Computed values

HISS run on PtZn3 (I4/mmm), Pd substituting for Pt, 1 in 9 finished: DOS near EF (about ±0.4 eV) = 0.175 states/eV per atom
r2SCAN run on La2PdAgGe2 (P-6m2), Au substituting for Ag, 11.1% Au finished: DOS near EF (about ±0.4 eV) = 0.612 states/eV per atom
MS-PBEl run on CrFePd2Pt4 (P4/mmm, no. 123) finished: DOS near EF (about ±0.4 eV) = 0.936 states/eV per atom, spin polarisation of the electronic states near the Fermi level = 18.16 %, max. atomic spin moment ms = 3.497 Bohr magnetons
BLYP run on NbSn5 (Pmma, no. 51), vanadium-for-Nb substitution, 1/4 substitution finished: DOS near EF (about ±0.4 eV) = 0.527 states/eV per atom
OFR2 run on Zr3AlN (Cmcm, no. 63) finished: DOS near EF (about ±0.4 eV) = 0.593 states/eV per atom
r²SCAN+SOC run on Hf3Ge2 (P4/mbm, no. 127), Na-for-Ge substitution, 1/12 substitution finished: DOS near EF (about ±0.4 eV) = 0.652 states/eV per atom
SOGGA run on B2 VRu (Pm-3m), Mo substituting for Ru, 1 in 16 finished: DOS near EF (about ±0.4 eV) = 1.339 states/eV per atom
r2SCAN run on Sr2IrRh4Sb3 (P-4m2), neutral Rh vacancy (site 1 of 3), 30-atom cell finished: DOS near EF (about ±0.4 eV) = 0.676 states/eV per atom
PBEsol run on Ir2ZnGa (P4/mmm) finished: DOS near EF (about ±0.4 eV) = 0.301 states/eV per atom
HSE06 run on Ti8Sn (I4/mmm, no. 139) finished: DOS near EF (about ±0.4 eV) = 0.781 states/eV per atom
HSE06 run on Ca2Zn4Ga3Si (P-4m2, no. 115), neutral Zn vacancy (site 3 of 3), simulation box of 30 atoms finished: DOS near EF (about ±0.4 eV) = 0.253 states/eV per atom
SCAN+rVV10 run on Mn3Ge2 (R-3m) finished: DOS near EF (about ±0.4 eV) = 0.575 states/eV per atom, spin polarisation of the electronic states near the Fermi level = -45.46 %, max. atomic spin moment ms = 2.756 Bohr magnetons
HSE06 run on TiCoAs (Pnma, no. 62), Nb-for-Ti substitution, 1/8 substitution finished: DOS near EF (about ±0.4 eV) = 0.298 states/eV per atom
r²SCAN+SOC run on NpSi3 (P4/mmm, no. 123), neutral Si vacancy (site 2 of 2), simulation box of 32 atoms finished: DOS near EF (about ±0.4 eV) = 0.687 states/eV per atom, max. atomic spin moment ms = 2.984 Bohr magnetons, max. abs. orbital moment on a single atom = 1.281 Bohr magnetons
LDA run on Zr2Si (I4/mcm, no. 140) finished: DOS near EF (about ±0.4 eV) = 0.621 states/eV per atom
r2SCAN run on Pd3AgZn (C2/m, no. 12) finished: DOS near EF (about ±0.4 eV) = 0.386 states/eV per atom
HISS run on Pt2Ag3 (P2/m) finished: DOS near EF (about ±0.4 eV) = 0.315 states/eV per atom
r2SCAN run on Ta2Pd (Fmmm, no. 69), Nb-for-Ta substitution, 1/18 substitution finished: DOS near EF (about ±0.4 eV) = 0.745 states/eV per atom
PBEsol run on NiCr2Te4 (I41/amd) finished: DOS near EF (about ±0.4 eV) = 0.591 states/eV per atom, spin polarisation of the electronic states near the Fermi level = 20.71 %, max. atomic spin moment ms = 2.842 Bohr magnetons
HSE06 run on Sn4Si3Ge5 (Cm), Ga substituting for Sn (site 2 of 4), 25% Ga finished: DOS near EF (about ±0.4 eV) = 0.171 states/eV per atom
PBEsol run on Ta2WVS8 (Pmm2, no. 25) finished: DOS near EF (about ±0.4 eV) = 0.454 states/eV per atom, spin polarisation of the electronic states near the Fermi level = -8.01 %, max. atomic spin moment ms = 1.173 Bohr magnetons
HSE06 run on ZrCuGa (Pnma), Li substituting for Cu, 1 in 8 finished: DOS near EF (about ±0.4 eV) = 0.483 states/eV per atom
HSE06 run on Fe2Bi5O12 (P-1, no. 2), S-for-O substitution (site 3 of 4), 1/24 substitution (remark: not the ground state) finished: DOS near EF (about ±0.4 eV) = 0.081 states/eV per atom, spin polarisation of the electronic states near the Fermi level = 51.73 %, total magnetization of the cell = 8 Bohr magnetons, max. atomic spin moment ms = 2.834 Bohr magnetons
PBEsol run on Au3InSbBi (P2_1/m, no. 11), neutral Sb vacancy, simulation box of 24 atoms finished: DOS near EF (about ±0.4 eV) = 0.431 states/eV per atom
PBEsol run on Y2PtGa8 (P4/mmm) finished: DOS near EF (about ±0.4 eV) = 0.338 states/eV per atom
r2SCAN run on Fe4CoNi7 (P-1, no. 2), neutral Ni vacancy (site 3 of 4), simulation box of 24 atoms finished: DOS near EF (about ±0.4 eV) = 0.768 states/eV per atom, spin polarisation of the electronic states near the Fermi level = -63.55 %, total magnetization of the cell = 36.69 Bohr magnetons, max. atomic spin moment ms = 3.131 Bohr magnetons
MS1 run on Y5Pd2Ag (Fmmm, no. 69), neutral Ag vacancy, simulation box of 32 atoms finished: DOS near EF (about ±0.4 eV) = 1.030 states/eV per atom
HSE06 run on InCoTiSe3 (P2_1/m, no. 11), neutral Co self-interstitial, simulation box of 36 atoms finished: DOS near EF (about ±0.4 eV) = 0.098 states/eV per atom, spin polarisation of the electronic states near the Fermi level = -30.98 %, total magnetization of the cell = 12.97 Bohr magnetons, max. atomic spin moment ms = 1.969 Bohr magnetons
PBEsol run on CaAgTl2Al (F222) finished: DOS near EF (about ±0.4 eV) = 0.354 states/eV per atom
r²SCAN+SOC run on CaCuIn (P31m) finished: DOS near EF (about ±0.4 eV) = 0.539 states/eV per atom
HSE06 run on Ba3Rh7B2 (C2/m, no. 12), neutral Ba vacancy (20-fold site), simulation box of 36 atoms finished: DOS near EF (about ±0.4 eV) = 0.494 states/eV per atom
HSE06 run on Hf6Fe5Ni (C2/m, no. 12), Co-for-Fe substitution (site 2 of 3), 1/10 substitution (remark: doubtful: the cell isn't fully relaxed) finished: DOS near EF (about ±0.4 eV) = 0.418 states/eV per atom, spin polarisation of the electronic states near the Fermi level = 16.33 %, total magnetization of the cell = 9.597 Bohr magnetons, max. atomic spin moment ms = 2.486 Bohr magnetons